| Formula | System | Method | Remark | Electron affinity (EA) [eV] |
|---|---|---|---|---|
| As1 Sb1 Se1 Te2 | free-standing 2D crystal | TPSS | doubtful | 4.32 |
| Mo1 S1 Te1 | free-standing 2D crystal, biaxial strain ε$_∥$ = -2% | DFT (PBE) | doubtful | 3.27 |
| platinum(IV) sulfide | free-standing 2D crystal | DFT-LDA | - | 4.76 |
| ordered PtS$_{0.5}$Se$_{1.5}$ | free-standing 2D crystal | r2SCAN meta-GGA | doubtful | 4.71 |
| gallium(II) telluride | free-standing 2D crystal, biaxial strain ε$_∥$ = +0.5% | DFT (PBEsol) | - | 3.57 |
| ordered PtSe$_{0.25}$S$_{1.75}$ | free-standing 2D crystal | r2SCAN meta-GGA | doubtful | 4.68 |
| Bi1 Sb1 Se3 | free-standing 2D crystal, biaxial strain ε$_∥$ = +2.4% | DFT (PBE) | - | 5.40 |
| germanium monotelluride | free-standing 2D crystal, biaxial strain ε$_∥$ = +1% | DFT (PBEsol) | - | 3.47 |
| ZnSiCl6 | sheet | HSE06@PBE | - | 3.18 |
| indium(II) sulfide | free-standing 2D crystal, with the lattice vectors of InSe | WC | - | 4.84 |
| S4 Sn1 Zr1 | free-standing 2D crystal, uniaxial ΔL/L$_0$ = +2% along the in-plane direction orthogonal to a shortest lattice vector | HSE06 hybrid DFT | - | 6.15 |
| Mg1 O4 Sn3 | free-standing 2D crystal | r2SCAN meta-GGA | doubtful | 2.58 |
| indium(II) selenide | free-standing 2D crystal | r2SCAN meta-GGA | - | 4.27 |
| Mg1 O2 Sn1 | free-standing 2D crystal | r2SCAN+rVV10 | - | 2.83 |
| Bi1 Ge1 Sb1 Te4 | free-standing 2D crystal, biaxial strain ε$_∥$ = +0.5% | DFT (PBEsol) | doubtful | 4.88 |
| ordered SnS$_{0.5}$Se$_{1.5}$ | free-standing 2D crystal | HSEsol | - | 5.23 |